* CoMnS₃ (space group P2₁/m): DFT-LDA density of states N(E) averaged over approximately EF ± 0.2 eV 0.501 states/eV per atom, near-EF spin polarization -12.09 %, largest local spin magnetic moment μ_spin 2.079 μ_B
* Al₄Ir₃RhCo₂ (space group Amm2): MACE-MPA-0 (machine-learned potential) V/N 13.0 Å3/atom
* Xe (space group P63/mmc), at 4 GPa: PET-OMat-S+D3(BJ) (machine-learned potential) relative enthalpy ΔH vs. the face-centered cubic structure 4.770 meV atom⁻¹
* Mg3Pt2Cd2 (space group R-3m): r2SCAN meta-GGA bulk elastic modulus 90 GPa
* Fe4Ti3Si (space group Im-3m), at 10 GPa: mBEEF density of states N(E) averaged over approximately EF ± 0.2 eV 0.096 states/eV per atom
* C₁₀H₄F₂O₂S (space group Pnma): r²SCAN+rVV10 ΔHf -0.31 eV/atom
* Ta₈Nb₃ (space group C2/m), P = 4.5 GPa: r2SCAN meta-GGA a-axis length 15.43 Å, b lattice parameter 4.627 Å, c-axis length 5.448 Å, calculated density 14.74 g/cm3, average nearest-neighbor distance ⟨dNN⟩ 2.817 Å, min. Nb–1NN distance 2.802 Å
* SrZn2O3 (space group Immm): DFT (PBEsol) bulk elastic modulus 130 GPa